DFT results

| formula | symmetry | method | result |
|---|---|---|---|
| Al2GaSc2N5 | R3m, no. 160 | DFT (r2SCAN) | harmonic average of the effective mass of holes over crystal directions 0.724 m_e |
| BiSr2H2 | I4/mmm, no. 139 | DFT (PBEsol) | volume per atom 23 Å³ per atom |